Simulation summary

monoclinic W₃Ni₄Pd₄ in C2/m / r2SCAN / modulus of rigidity: 91 GPa / Young's modulus: 243 GPa
triclinic ordered Hg₀.₃₇₅Cd₀.₆₂₅P₂ in P1 / HSE06 / computed bandgap energy: 1.07 eV
WO3 in P63cm / HSE06 / computed bandgap energy: 3.49 eV; vs lab value: WO3 (P21/c): band gap = 2.7 eV (n-type)
Ta2O5 in Pmmn, Zr on Ta's site / the study of a defect (r2SCAN, against HSE06's band edges, with one trapped carrier's self-interaction removed) / impurity formation energy for a Fermi level at the center of the band gap: 0.80 eV
beta-zirconium(IV) molybdate / r2SCAN / net magnetization: 0.00 μ_B/atom
Rb4La4Ta7ReO28 in P1 / r2SCANh / atomic volume: 15.2 Å³/atom
triclinic Li₂Mg₂Hg₃Al₂S₉ (11̄0) surface in P1 / r2SCAN+rVV10 / surface formation energy: 0.61 J/m^2
rhombohedral RhIr₂Pt₄ in R3̄m / r2SCAN / atomic volume: 14.8 Å³/atom
trigonal InAlTeO₆ in P3̄1c / r2SCAN+rVV10 / me*: 0.31 mₑ
ilmenite sodium bismuthate(V) / HSE06 / computed Eg^dir: 2.74 eV
monoclinic SbO₂(NO₃) in P2₁/c / rev-vdW-DF2 / atomic volume: 13.6 Å³/atom
rhombohedral Sr₅Bi₂Te₂ in R3̄m / r2SCAN+rVV10 / net magnetization: 0.00 μ_B/atom
rhombohedral CaSn₂Ru(SO₄)₆ in R3 / HSEsol / computed Eg^dir: 1.68 eV / computed band gap with SOC: 1.57 eV / volumetric mass density: 3.39 g/cm³ / energy above the convex hull of competing phases: 10 meV/atom
KGaO2 in I-42d / r2SCAN / vertical energy spacing from the valence band edge to the next band below: 0.21 eV
K2Si4O9 in P63/m / r2SCAN / E_form: -2.86 eV/atom; vs lab value: K2Si4O9 (phase not stated): formation enthalpy = -4315.8 kJ/mol (298 K)
SrSiO2(OH)2 in Fdd2 / r2SCAN / volumetric mass density: 3.48 g/cm³ / energy above the convex hull of competing phases: 1 meV/atom / E_coh: 5.23 eV/atom